At the PET-OMAD-S (machine-learned potential) level, InGaAsBi (space group Pmm2, orthorhombic) shows a bulk modulus of 45 GPa. At the DFT (PBEsol) level, CaPbHf2O6 (space group P4/mmm, tetragonal) shows a bulk modulus of 179 GPa. At the PET-OMat-S (machine-learned potential) level, Y2NiSi3 (space group P-6m2, hexagonal) shows a bulk modulus of 94 GPa. At the SevenNet-l3i5 (machine-learned potential) level, Ga2AlP3 (space group Imm2, orthorhombic) shows a bulk modulus of 78 GPa.